With r2SCAN meta-GGA, we obtain for RuNi2Nb2Ti (I4/mmm) a density of states within about 0.4 eV of the Fermi level of 0.790 states/eV per atom and a highest zone-centre vibration of the computed cell of 341.8 cm⁻¹. Calculations on Pb2Mn3Sc (P-3m1) with DFT-LDA (remark: not the ground state) yield a density of states within about 0.4 eV of the Fermi level of 1.078 states/eV per atom, a spin polarisation near the Fermi level of 15.29 % and a largest spin moment on one atom of 1.928 μB. Calculations on Ir4Fe (I4/m) with r2SCAN+SOC (remark: not the ground state) yield a density of states within about 0.4 eV of the Fermi level of 0.809 states/eV per atom, a largest spin moment on one atom of 3.185 μB and a largest orbital moment on one atom, in size of 0.092 μB. Calculations on ZrHfGe2Sb2 (Imma) with AM05 yield a density of states within about 0.4 eV of the Fermi level of 0.353 states/eV per atom. Calculations on Re9CN2 (P-62m) with r2SCAN meta-GGA yield a density of states within about 0.4 eV of the Fermi level of 0.423 states/eV per atom, a highest zone-centre vibration of the computed cell of 657.3 cm⁻¹ and an energy of mixing from Re3N and Re3C in the P-6m2 structure of -4.760 meV/atom. Calculations on RhO2 (R-3m) with r2SCAN meta-GGA yield a density of states within about 0.4 eV of the Fermi level of 0.785 states/eV per atom. Calculations on Au2Nb5Hf (P-4m2) with r2SCAN meta-GGA yield a density of states within about 0.4 eV of the Fermi level of 0.984 states/eV per atom, a highest zone-centre vibration of the computed cell of 248.4 cm⁻¹ and an energy of mixing from Nb3Au and Hf3Au in the Pm-3n structure of -17.02 meV/atom. Calculations on Co4LuYCa2Ge4 (C2/m) with HSE06 hybrid DFT yield a density of states within about 0.4 eV of the Fermi level of 0.556 states/eV per atom. With r2SCAN meta-GGA, we obtain for A15 PtTi3 a density of states within about 0.4 eV of the Fermi level of 1.164 states/eV per atom. With vdW-DF-cx, we obtain for AlAg2Pd2 (Fmmm) a density of states within about 0.4 eV of the Fermi level of 0.273 states/eV per atom. With r2SCAN meta-GGA, we obtain for PbCu2Te3 (Cm) a density of states within about 0.4 eV of the Fermi level of 0.513 states/eV per atom and a highest zone-centre vibration of the computed cell of 171.3 cm⁻¹. With HSE06 hybrid DFT, we obtain for Al2AuAgLa8 (I4/mmm) (+3% shear deformation between [100] and [001]) a density of states within about 0.4 eV of the Fermi level of 0.773 states/eV per atom, an energy relative to the unstrained cell of 2.535 meV/atom and a shear stress of 0.884 GPa. Calculations on BiRh2Mn2Sb (P-4m2) with r2SCAN meta-GGA yield a density of states within about 0.4 eV of the Fermi level of 0.616 states/eV per atom, a spin polarisation near the Fermi level of 1.44 %, a highest zone-centre vibration of the computed cell of 202.0 cm⁻¹, a largest spin moment on one atom of 4.151 μB and an energy of mixing from MnRhSb and MnRhBi in the F-43m structure of 0.948 meV/atom. Calculations on Si3C2Ge (Cm) with optPBE-vdW yield a density of states within about 0.4 eV of the Fermi level of 0.148 states/eV per atom. Calculations on BiAlO2 (C2/m) with DFT (PBEsol) yield a density of states within about 0.4 eV of the Fermi level of 0.138 states/eV per atom. Calculations on Sn5GeSiC (Pm) with optB88-vdW yield a density of states within about 0.4 eV of the Fermi level of 0.267 states/eV per atom. With HSE06 hybrid DFT, we obtain for Al3FeZr2 (R-3m) a density of states within about 0.4 eV of the Fermi level of 0.556 states/eV per atom, a spin polarisation near the Fermi level of 2.09 % and a largest spin moment on one atom of 3.217 μB. With DFT (PBEsol), we obtain for La4ZnMgN4 (Cmmm) a density of states within about 0.4 eV of the Fermi level of 0.344 states/eV per atom, a shear modulus (Hill average) of 61.03 GPa, a Young's modulus (Hill average) of 152.4 GPa, a highest zone-centre vibration of the computed cell of 490.9 cm⁻¹, a Poisson's ratio (Hill average) of 0.249 and a longitudinal speed of sound in a polycrystal of 5.325 km/s. Calculations on Sc4InGa (Amm2) with HSE06 hybrid DFT yield a density of states within about 0.4 eV of the Fermi level of 0.912 states/eV per atom. Calculations on Pt2InF8 (C2/m) (+3% biaxial strain in the (010) plane, other dimensions held) with r2SCAN meta-GGA yield a density of states within about 0.4 eV of the Fermi level of 0.213 states/eV per atom. With HSE06 hybrid DFT, we obtain for NiY2Mg (Cmmm) a density of states within about 0.4 eV of the Fermi level of 0.588 states/eV per atom. With r2SCAN meta-GGA, we obtain for VZrTaN3 (P3) a density of states within about 0.4 eV of the Fermi level of 0.324 states/eV per atom. Calculations on ReSSe (P3m1) with optB86b-vdW yield a density of states within about 0.4 eV of the Fermi level of 0.897 states/eV per atom. With AM05, we obtain for AlB2-type NbB2 a density of states within about 0.4 eV of the Fermi level of 0.350 states/eV per atom.